DFT results

Compound & Space group & Case & Method & Remark & Result \\
\hline
bare Ru(0001) surface & - & reaction Ru(EtCp)(dmpd) → C14H19Ru* + H* (by C-H scission; Ru(EtCp)(dmpd) = (2,4-dimethylpentadienyl)(ethylcyclopentadienyl)ruthenium) at a full inhibitor layer of (dimethylamino)trimethylsilane (bound by SiMe3(NMe2) → SiC5H14N* + ½ H2; 1.9 per nm²), less one molecule per cell,, supercell area of 1.57 nm² & r2SCAN+rVV10 & an unconfirmed saddle & d(C–H) of the reacting pair at the TS 1.51 angstrom; d(H–Ru) of the reacting pair at the TS 1.66 angstrom; d(C–Ru) of the reacting pair at the TS 2.07 angstrom \\
amorphous In-Ga-Zn oxide (In:Ga:Zn = 2:1:2) & - & Ga atom (bonded to 5 O at 1.86 to 2.06 Å), defect-free, quenched sample 3 & HSE06 on r2SCAN geometries & such values missed their lab check; a learned potential made the glass & ⁷¹Ga QCC (C_Q) -13.1 MHz \\
AlSb & F-43m & silicon dopant on an aluminum site (SiAl), defect charge +1, concentration 1e20 cm⁻³, carrier-phonon scattering not included & HSE06 (partly with r2SCAN force constants) + T-matrix and Boltzmann transport & the same calculation in r2SCAN missed its lab check on dopants that give free carriers; the defect's scattering is probably a little low & mode-averaged phonon-defect scattering rate at 0.5 THz with only the interatomic force constants (IFCs) perturbed 0.0043 ns⁻¹; mode-averaged phonon-defect scattering rate at 1 THz with only the interatomic force constants (IFCs) perturbed 0.097 ns⁻¹; mode-averaged phonon-defect scattering rate at 1.5 THz with only the interatomic force constants (IFCs) perturbed 1.5 ns⁻¹; mode-averaged phonon-defect scattering rate at 2 THz with only the interatomic force constants (IFCs) perturbed 11 ns⁻¹; mode-averaged phonon-defect scattering rate at 3 THz with only the interatomic force constants (IFCs) perturbed 18 ns⁻¹ \\
5-layer stack of BN in Ab Ca Bc Ab Ba stacking & - & bottom-up stacking notation, uppercase anions & optB86b-vdW & not checked against measurements & V_2 − V_1 (mean electrostatic potential at each layer's atoms, layers numbered from the bottom) -117.8 mV; V_3 − V_2 (mean electrostatic potential at each layer's atoms, layers numbered from the bottom) -144.9 mV; V_4 − V_3 (mean electrostatic potential at each layer's atoms, layers numbered from the bottom) -143.7 mV; V_5 − V_4 (mean electrostatic potential at each layer's atoms, layers numbered from the bottom) -25.9 mV \\
Pca2₁ Hf$_{0.5}$Zr$_{0.5}$O$_2$ with 3.12% Ba on cation sites, compensated by vacancies on 1.56% of O sites & - & zero pressure, one Zr$_{16}$Hf$_{15}$BaO$_{63}$ SQS & DFT-HSE06 & not checked against measurements & unit-cell edge length a 5.278 angstrom; lattice parameter b 5.051 angstrom; c-axis length 5.101 angstrom \\
O-site vacancy in a low-density amorphous InGaZnO$_4$ model (5.24 g/cm³) & - & N = 168 atoms, sample 1, E$_F$ − E$_{CBM}$ = 0, with respect to ½O$_2$ & DFT-r2SCAN & a learned potential made the glass; not checked against measurements & site-minimum formation energy, charge +2 2.41 eV; site-minimum formation energy, charge 0 2.60 eV \\
quartz (SiO$_2$) & P3$_2$21 & arsenic dopant on a silicon site (AsSi), charge 0, spin 1/2, about C2 symmetry, nucleus: As with 4 O at 1.74 to 1.82 Å, part of the defect and with the most spin & DFT-HSE06 & this charge is never the stable one & ⁷⁵As NQCC -76.1 MHz; EFG asymmetry parameter η 0.50; N↑ − N↓ in the atom's Voronoi cell 0.401 electrons; s-projected spin magnetization within the atom's PAW sphere 0.166 electrons; local p-channel spin population (PAW-sphere projection) 0.088 electrons; d-projected spin magnetization within the atom's PAW sphere 0.017 electrons \\
normal Si–Si bond in the vicinity of the Si(001)-SiO$_2$ interface (model no. 3) & - & 1.6 Å deep in the Si from interface 1, site with 1 O and 3 Si bonds & DFT-HSE06 & one site in one model; one charge is only metastable; this method missed its lab check; includes rebonding & ΔQ (+2/+1) 6.3 amu^½ Å \\
β-Ga$_2$O$_3$(100) slab in vacuum (8 cation layers, bulk space group C2/m) & - & bare slab, Miller indices for a 12.2 × 3.0 × 5.8 Å cell & r2SCAN+rVV10 & not checked against measurements & surface formation energy (mean of both faces) 0.89 J/m2; energy relative to the bulk β (C2/m) phase 122.6 meV per cation; absolute value of the vacuum-level discontinuity across the film 0.00 eV \\
free-standing (011) slab of polar orthorhombic (Pca21) HfO$_2$ with 8 cation layers & - & P ∥ c, NH$_2$⁻(ads) on the P+ face and H⁺(ads) on the P− face, 1 of each per 37 Å² cell & HSE06 on r2SCAN+rVV10 geometries & not checked against measurements & surface formation energy (mean of both faces, relative to the crystal and free NH3 at 0 K) 1.26 J/m2; energy above the monoclinic bulk (space group P21/c), with NH$_3$ referenced to the free molecule at 0 K 438.4 meV per cation; energy of the parent bulk crystal relative to the bulk monoclinic (P21/c) phase 72.4 meV per cation \\
6-layer WS$_2$ with AbA BcB AbA BcB AbA BcB stacking & - & bottom-up stacking notation, uppercase anions & r2SCAN+rVV10 & not checked against measurements & E$_v$(Γ) vs. top-surface vacuum level -5.329 eV; layer-projected weight of the valence band maximum (VBM) on layer 1 from the bottom 4 %; layer-projected weight of the valence band maximum (VBM) on layer 2 from the bottom 18 %; layer-projected weight of the valence band maximum (VBM) on layer 3 from the bottom 28 %; layer-projected weight of the valence band maximum (VBM) on layer 4 from the bottom 31 %; layer-projected weight of the valence band maximum (VBM) on layer 5 from the bottom 16 % \\
gaseous Zr(GeH3)Cl3 & - & name: trichloro(germyl)zirconium & binary-encounter-Bethe (BEB) theory on Hartree-Fock orbitals with an ωB97M-V threshold & not checked against measurements; Hartree-Fock's electronic state may differ from DFT's & total electron ionization (EI) cross-section maximum 17.1 Å²; peak position of the electron-impact ionization cross section 68 eV \\
organosilica glass (SiCOH) with equimolar CH3 and Si (model composition Si$_{22}$C$_{22}$O$_{33}$H$_{66}$) & - & reaction Si-CH3 + NH3 → Si-NH2 + CH4 of one molecule with one Si-CH3 bond, at one 1.84 Å bond picked for a low product, with the attacked Si bonded to 3 O and 1 C, and the leaving C to 3 H and 1 Si at angles of 110°, 112° and 112° to the bond, in the product & r2SCAN+rVV10 & the glass is a bond-switching model & Si–N_mol distance at the attacked Si 1.70 angstrom \\
*CH$_3$ → *CH$_2$ + *H on Al$_3$Ti(110) (Al-terminated) & - & - & RPBE//rev-vdW-DF2 & not checked against measurements & reaction energy relative to isolated adsorbed species, without coadsorbate interactions 0.50 eV \\
Σ43 (335)[1-10] symmetric tilt grain boundary in fcc Ag & - & - & DFT-r2SCAN & not checked against measurements & perfect-crystal cleavage energy for the planes of the boundary 2.04 J/m2 \\
zinc substituted for aluminum at the (101)[010] symmetrical tilt grain boundary in theta-CuAl$_2$ & - & substitutional at the most open Al site, one solute per 0.92 nm² & DFT-r2SCAN & not checked against measurements; a lower structure of the clean boundary exists & segregation energy relative to a substitutional site in bulk CuAl$_2$ (negative = favorable segregation) -0.09 eV \\
Cu$_2$O(100) with 5.6×10¹⁴ cm⁻² bridging OH (copper native oxide model) & - & reaction O-H* + HfCp(OMe)3 → O-Hf(OMe)3* + CpH (HfCp(OMe)3 = (cyclopentadienyl)trimethoxohafnium), 1.43 nm² supercell, gas pressure 10 Pa & transition-state theory on optB88-vdW//r2SCAN+rVV10 & r2SCAN+rVV10 missed its lab check on sticking probabilities; with estimated vibrations & log10 of the net rate per site in s⁻¹ at 150 °C, for this reaction in the absence of competing ones 1.1; log10 of the net rate per site in s⁻¹ at 250 °C, for this reaction in the absence of competing ones 0.0; log10 of the net rate per site in s⁻¹ at 350 °C, for this reaction in the absence of competing ones -0.7; log10 of the net rate per site in s⁻¹ at 450 °C, for this reaction in the absence of competing ones -1.1 \\
NiSi(010) (clean surface, Pnma indexing, b = shortest axis) & - & O atom (bonded to H and C, and to Si of the surface) of intact adsorbed EtOH, areal coverage of 0.89 per square nanometer & r2SCAN on r2SCAN+rVV10 geometries & the thin slab distorts; the surface is metastable, as it has a lower form & net Bader charge of the oxygen atom in the ground state -1.35 e; final-state Bader charge of O, including the core-hole charge -0.87 e; adsorbate Bader electron gain in the core-hole state (overstates charge transfer) 0.47 \\
Al at the Σ3 (112) coherent twin (symmetric tilt about [1-10]) in bcc Mo & - & solute in place of Mo, solute density per area 2.74 nm⁻² & DFT-r2SCAN & the solute's site lies off the boundary plane & shortest aluminum-molybdenum distance 2.70 angstrom; Al solute Bader net charge 1.01 e; increase in normal expansion over the pure, solute-free grain boundary -0.03 angstrom \\
H interstitial defect near the Al$_2$O$_3$–GaN(0001) interface & - & 4.6 Å from interface 2 into the amorphous Al$_2$O$_3$ layer, N-polar GaN(000-1) in contact with a-Al$_2$O$_3$, +1 charge state bonded to 1 O, -1 charge state bonded to 1 Al & DFT-HSE06 & one site in one model; shallow levels aren't counted; its depth differs with its charge & charge state with minimum formation energy at the GaN VBM 1 e; stable charge state at the CBM of GaN -1 e \\
polar orthorhombic (Pca21) HfO2 with Ce on 6.25% of the cation sites & - & stress-free, one quasi-random Hf30Ce2O64 cell & DFT-PBEsol & not checked against measurements & average high-frequency dielectric constant ε$_∞$ 5.32 \\
amorphous In-Ga-Zn-O (In:Ga:Zn = 2:2:1) & - & O atom (bonded to 1 In and 2 Ga at 1.83 to 2.16 Å), sample 6, generated by quenching, no defect introduced & LAK on r2SCAN geometries & such values missed their lab check; a learned potential made the glass & ¹⁷O quadrupolar coupling constant C_Q 3.53 MHz \\
the transition state in the aqueous cleavage of the Ge-H bond of GeH2(GeH3)-H (a cluster model of germanium) by HF & - & 3 further explicit waters, etchant at 1 mol/L, direct path with no adduct; at this point: Ge-F forms, Ge-H breaks and 4 H transfers & B3LYP-D4/C-PCM & - & Ge–H_LG distance (LG: leaving group) 1.806 angstrom; imaginary frequency magnitude 1141 cm⁻¹; Ge-F distance (forming bond) 2.055 angstrom; forming bond–leaving group bond angle 176 ° \\
amorphous indium gallium oxide with an atomic In:Ga ratio of 2:1 & - & O atom (bonded to 2 In and 1 Ga; 2.74 Å from the defect) at an O vacancy holding one H (charge +1; as H on metal; the missing O was bonded to 1 In and 2 Ga; nearest metals Ga at 2.1 Å, Ga at 2.5 Å, In at 3.1 Å, Ga at 3.2 Å and Ga at 3.6 Å) & DFT-r2SCAN & not checked against measurements; a learned potential made the glass; without the cell's charged background, about 0.2 eV higher per unit of positive charge; with the core hole its sign may differ & O 1s binding energy shift without final-state effects, relative to the O average in the defect-free film 0.46 eV; initial-state O 1s core-level shift (CLS) from the same atom's binding energy in the pristine structure 0.15 eV \\